Simulation summary

| Compound | Symmetry | System | Method | Remark | Result |
|---|---|---|---|---|---|
| Cu2SiSe3(100) slab | Cmc2_1, no. 36 | 11.5 Å thick | r²SCAN+D4 | - | electron affinity χ 3.58 eV |
| RhNb | P4/mmm, no. 123 | In substitutional on Nb, In doping level: 6.25% | DFT (PBEsol) | - | near-Fermi-level density of states (DOS, window half-width ≈ 0.4 eV) 0.815 states/eV per atom |
| SnAg2RaSe4 | I222, no. 23 | neutral Se-on-Ag antisite, 32-atom host supercell, chemical potentials taken from the elemental phases | TM | doubtful: it includes the strain energy of another functional's geometry | energy of formation 0.60 eV |
| HZn2BO4 | P2_1, no. 4 | Cu substitutional on Zn (site 2 of 2), substitution level 1/8 | HSE06 hybrid DFT | - | substitution energy 2.13 eV |
| IrRu(11-20) slab | P-6m2, no. 187 | 4.1 Å thick | r2SCAN meta-GGA | - | WF 4.74 eV |
| NaGaO2 | I-42d | (110) surface, 3.7 Å film | DFT (PBEsol) | - | electron affinity χ 2.36 eV |
| GaInSc4ON5 | Cm, no. 8 | pair in the far arrangement | r²SCAN+rVV10 | - | calculated largest gap near EF 1.399 eV; calculated E_LUMO − E_HOMO 0.000 eV |
| LaYO3 | P-6m2 | neutral Y-on-La antisite, 45-atom cell, from the pure elements | DFT (PBEsol) | - | energy of formation -0.42 eV |
| Cu4Ag5(10-10) slab | P31m, no. 157 | 4.1 Å thick | DFT (PBEsol) | - | WF 4.44 eV |
| Co2HfSi2 | I4/mmm | Au substituting for Si, 1 in 10 | AM05 | doubtful: it includes the strain energy of another functional's geometry | substitution energy 2.74 eV |
| SnRh6Mg5(010) slab | Cmmm, no. 65 | 13.1 Å thick | DFT (PBEsol) | - | surface energy 1.78 J m⁻² |
| Co2MnTa(110) slab | Fm-3m, no. 225 | 8.3 Å thick | vdW-DF-C09 | - | total magnetic moment per atom 1.18 μB per atom |